{"formula": "amorphous InGaZnO4 of low density (4.75 g/cm³)", "case": "O atom (bonded to 1 In, 1 Ga and 1 Zn at 1.82 to 2.13 Å), defect-free, quenched sample 4", "xc": "LAK on r²SCAN geometries", "remark": "such values missed their lab check; a learned potential made the glass", "electric quadrupole coupling constant C_Q of the O-17 nucleus [MHz]": 4.90}